Calculated properties

With HSE06, we obtain for LiTaO3 [Pnma] (at 3 GPa) a maximum first-shell bond length around oxygen of 2.063 Å and a volumetric change of -5.008 %.
Calculations on SnPtU [No. 189] with PBEsol yield an electronic DOS in a window of about ±0.2 eV centered on the Fermi energy of 2.410 states/eV per atom, a spin polarization P close to the Fermi level of 72.34 % and a largest local magnetic moment (spin contribution) of 2.199 Bohr magnetons.
With rev-vdW-DF2, we obtain for HfSe2 [P63/mmc] a formation energy per atom of -1.17 eV/atom.
With optB86b-vdW, we obtain for Ru2NiGeSi2 [P4/mmm] (remark: without LO-TO splitting) a highest optical phonon frequency at Γ of 394 1/cm.
Calculations on Bi3Ag4Cd4Sb [No. 107] with HSE06 yield a formation energy per atom of 0.00 eV/atom.
Calculations on In3Fe2 [No. 164] with LDA yield a minimum optical phonon frequency ω_min at the Γ point (imaginary modes negative) of 89.74 1/cm.
Calculations on BiIn2Cu3 [No. 38] with r2SCAN yield a V/N of 19.7 A^3/atom.
With PBE0, we obtain for Pb4Zn2Se5Te [P3m1] a theoretical direct gap Eg,dir of 2.144 eV.
Calculations on Al4PdNi7 [No. 6] with MACE-MPA-0 (machine-learned potential) yield a minimum optical phonon frequency ω_min at the Γ point (imaginary modes negative) of 75.78 1/cm.
Calculations on AlPb4Ca5 [No. 123] with r2SCAN-L yield a V/N of 28.8 A^3/atom.
With PBEsol, we obtain for Ag2ZnSiS2Te2 [C2] (remark: doubtful) a harmonic average of the effective mass of holes over crystal directions of 0.295 m0.
With TASK, we obtain for C2Cl4N3P [No. 63] (at a pressure of 1 GPa) (remark: doubtful) a harmonic average of the effective mass of holes over crystal directions of 2.035 m0.
Calculations on W2NbGe2Si4 [No. 42] (ε_[010] = -1.5%, uniaxial) with HSE06 yield an electronic DOS in a window of about ±0.2 eV centered on the Fermi energy of 0.238 states/eV per atom.
Calculations on Sn6GeSi3 [No. 160] ((0001) biaxial strain, ε = +3%) with r2SCAN yield a V/N of 30.5 A^3/atom.
With MACE-MPA-0 (machine-learned potential), we obtain for NiCO3 [R-3c] (+1% uniaxial strain along [1-100]) (remark: not the ground state) a ΔE vs. the undeformed cell of 0.594 meV per atom and a σ_uniaxial (tensile > 0) of 2.086 GPa.
With PBEsol, we obtain for Co5Ge [No. 164] a formation energy per atom of -0.02 eV/atom.
Calculations on CrAgLiO4 [No. 82] (at the lattice parameters of LiAgMoO4) with PBEsol yield a theoretical direct gap Eg,dir of 1.766 eV.
With PBEsol, we obtain for La3SiN [Cmcm] a calculated density of 6.444 g/cc, a mean nearest-neighbour distance of 2.671 Å, a cell length a of 3.883 Å, a unit-cell edge length b of 12.24 Å, a c-axis length of 9.951 Å and a ⟨dNN⟩ (La site, 2-fold coordination) of 2.569 Å.
With HSE06, we obtain for AuTlS2 [No. 63] a formation energy per atom of -0.16 eV/atom.
Calculations on TiAl2 [Cmmm] with HSE06 yield a theoretical bandgap of 0.00 eV.
With r2SCAN, we obtain for MgBa2S2Br2 [No. 139] ((001) biaxial strain, ε = +3.6%) a ΔE vs. the undeformed cell of 18.53 meV per atom and a mean in-plane normal stress in the tension-positive convention of 2.683 GPa.
With DD-RSH-CAM, we obtain for SnMg3Si2O8 [No. 12] ((100) biaxial strain, ε = +1%) a theoretical direct gap Eg,dir of 4.766 eV.
With PBEsol, we obtain for BiPbAu [No. 70] an electronic DOS in a window of about ±0.4 eV centered on the Fermi energy of 0.425 states/eV per atom.
Calculations on ZnHg2Te3 [No. 164] with PBEsol yield a V/N of 25.6 A^3/atom.